DFT results

crystal & symmetry & system & functional & result \\
\hline
tetragonal lanthanum oxide chloride & - & (100) in-plane biaxial strain of +1.5% & PBEsol+D3(BJ) & effective mass of electrons 0.92 m_0 \\
cubic perovskite potassium zinc trifluoride & - & uniaxial strain ∥ [001]: +2% & PBE+D3 & elastic strain energy 1.390 meV atom⁻¹; axial stress under uniaxial loading (tensile positive) 1.588 GPa \\
HfZrC2 & Fd-3m & - & PBEsol & V/N 12.5 Å³ per atom \\
Al3As2Sb & P3m1 & [11-20], [1-100] shear strain component = +3% & PBEsol & directionally averaged hole effective mass (harmonic mean) 0.227 m_0; elastic strain energy 2.672 meV atom⁻¹; σ_shear 1.143 GPa \\
MgSn3 & P63/mmc & - & PBE & ρ 6.032 g cm⁻³; mean nearest-neighbor separation 3.289 Å; unit cell dimension a 6.628 Å; cell parameter along the c axis 5.506 Å; average nearest-neighbor distance at the 12-coordinate Sn site 3.335 Å \\
ordered W0.75Mo0.25Se1.25Te0.75 & P3m1 & (0001) in-plane biaxial strain of -0.5% & r²SCAN+rVV10 & theoretical minimum direct energy gap 0.232 eV \\
ordered PbZr0.5Ti0.5O3 & P4mm & - & PBEsol & energy per atom referenced to the Amm2 structure -11.89 meV atom⁻¹ \\
B2NP & R3m & - & GFN1-xTB (tight binding) & effective mass of electrons 0.70 m_0 \\